Computed values

| formula | symmetry | system | functional | result |
|---|---|---|---|---|
| ScAlN<sub>2</sub> | P-4m2 | - | r2SCAN | elastic Debye temperature 635.0 K |
| stannite CZGeS | I-42m | Nb at the Zn position, 1 of 5 replaced | r²SCAN+D3(BJ)-ATM | substitution energy 1.58 eV |